Calculated properties

At the GGA-PBEsol level, a neutral Mn-site vacancy (V_Mn) (site 2 of 2) in monoclinic Bi2MnSr (C2) (relative to the pure elements, supercell of 32 atoms) shows a defect formation energy of -0.1 eV.

At the HISS level, orthorhombic S4SnW (Pmmn) shows a N(E) within ~0.4 eV of EF of 0.192 states/eV per atom.

At the HSE level, neutral interstitial Hf (Hf_i) in trigonal Al3CrGe2Hf3 (P31m) (supercell size: 27 atoms) shows a N(E) within ~0.4 eV of EF of 0.399 states/eV per atom.

According to r²SCAN+rVV10, a neutral Mn-site vacancy (V_Mn) in orthorhombic manganese tungstate (Cmcm) (supercell size: 36 atoms) (remark: not the ground state) has a calculated max. energy gap near EF of 1.205 eV and a calculated energy separation between the highest filled and lowest empty states of 0.000 eV.

According to r²SCAN, a (010) slab of orthorhombic Mo2Ta2W (Fmm2) (4.6 Å slab) has a mean distance to the closest neighbouring atom of 2.609 Å, a distance between the top and bottom atomic planes of the slab of 2.334 Å and a minimum interatomic distance of 2.494 Å.

At the WC level, a (100) slab of monoclinic AuCl2K (C2/m) (12.2 Å slab) shows an electron affinity χ of 2.7 eV.

According to r²SCAN+D3(BJ)-ATM, hexagonal Cu5Sc (P6/mmm) has a formation enthalpy of -0.1 eV atom⁻¹.

At the HSEsol level, a (010) slab of monoclinic Hf2NiSi2 (C2/m) (3.8 Å slab) (remark: doubtful: it includes the strain energy of another functional's geometry) shows a surface energy per unit area of 2.6 J m⁻².

According to optPBE-vdW, monoclinic Cu10InRh (Cm) (remark: doubtful: it includes the strain energy of another functional's geometry) has a formation enthalpy of 0.0 eV atom⁻¹.

At the GGA-PBEsol level, a (110) slab of tetragonal CuFePd2 (P4/mmm) (5.8 Å slab) shows a surface energy per unit area of 2.0 J m⁻².

At the SG4 level, a (100) slab of tetragonal CuFSSr (P4/nmm) (9.7 Å slab) shows an electron affinity χ of 2.1 eV.

According to GGA-PBEsol, Ba2Ir2BGe2 (C2/m) has a N(E) within ~0.4 eV of EF of 0.389 states/eV per atom.

According to r²SCAN, a neutral Fe-site vacancy (V_Fe) (14-fold site) in orthorhombic B5Fe12Si (Immm) (relative to the pure elements, supercell of 36 atoms) (remark: doubtful: the cells may differ in a second way, such as a distortion that only some of them made, so their differences needn't come from the stated change) has a defect formation energy of 1.6 eV.

At the r²SCAN level, a 2D sheet of orthorhombic CdCl2SSn (Cmcm) (2-layer slab) shows an electron affinity χ of 3.0 eV.

At the OFR2 level, Sn substituting for Ir in TiIrSi (Pnma) (1 in 8) shows a N(E) within ~0.4 eV of EF of 0.591 states/eV per atom.

According to r²SCAN, TiIrRh2 (P4/mmm) has a calculated density of 13.12 g/cc, a mean distance to the closest neighbouring atom of 2.707 Å, an average distance between Ir and its 12 nearest neighbours of 2.712 Å and an average distance between Rh and its 12 nearest neighbours of 2.712 Å.